Calculated properties

Li₂KBr₃ in Immm by r2SCAN+rVV10 => energy offset between the first and second valence bands 0.18 eV
Ba3AgF7 in Cmcm by DFT (r2SCAN) => energy offset between the first and second valence bands 0.27 eV
Na2BiInBr6 in R3 by r2SCAN+rVV10 => energy offset between the first and second valence bands 1.26 eV
Th₂CeSr₃P₆ in C2/m by r2SCAN+rVV10 => energy offset between the first and second valence bands 0.00 eV
ZnK₂RbH₅ in I4/mcm by DFT (r2SCAN) => energy offset between the first and second valence bands 0.63 eV
TlNaRbSb in R3m by r2SCAN+rVV10 => energy offset between the first and second valence bands 0.52 eV
TiRb₂Sb₂ in Ibam by r2SCAN+rVV10 => energy offset between the first and second valence bands 0.84 eV
Ho₂Se₃ in Fddd by r2SCAN+rVV10 => energy offset between the first and second valence bands 0.00 eV